Calculated properties

Crystal, Symmetry, System, Method, Result
Mg₂RuF₆, P4₂/mnm, -, DFT (r2SCAN), mass density 4.25 g/cm^3; energy relative to the most stable decomposition products 136 meV/atom; cohesive energy 4.64 eV per atom
La₂SnO₂, I4/mmm, -, DFT (r2SCAN), shear modulus G 32 GPa; E 81 GPa
GaTi₂Sn₈TaO₁₆, C222, -, r2SCAN+U, calculated smallest valence-to-conduction band separation at the same k-point 1.49 eV
TiRe₃N₂, P6₃/mmc, -, DFT (r2SCAN), net magnetic moment μ 0.0 Bohr magnetons per atom
CsKAl₆O₄N₄, C222, -, DFT (r2SCAN), net magnetic moment μ 0.0 Bohr magnetons per atom
Lu₂RuAl, Fm-3m, (1 1 0) surface plane, DFT (r2SCAN), E_vac − EF 3.7 eV
La2Pd6Si, Immm, -, DFT (r2SCAN), E_form -0.9 eV per atom
ZnBe₄Se₅, I-4, -, r2SCAN+rVV10, calculated smallest valence-to-conduction band separation at the same k-point 3.60 eV
chalcopyrite beryllium silicon nitride, I-42d, -, hybrid DFT (HSE06), calculated smallest valence-to-conduction band separation at the same k-point 4.87 eV
Ba₄Y₂O₅, P4/mmm, (0 0 1) surface plane, r2SCAN+rVV10, E_vac − EF 2.4 eV
LiCuO₂, P-4m2, -, r2SCAN+U, mean atomic volume 10 Å³ per atom
CaGaN, P4/nmm, -, r2SCAN+rVV10, E_form -0.9 eV per atom